Computed values

Within optB88-vdW//rev-vdW-DF2, the H-transfer step from adsorbed CH3CHOH to the Mo(110) surface, CH3CHOH* → CH2CHOH* + H* (remark: not checked against measurements) is found to have an energy change of the surface reaction, each species adsorbed on its own of -0.49 eV.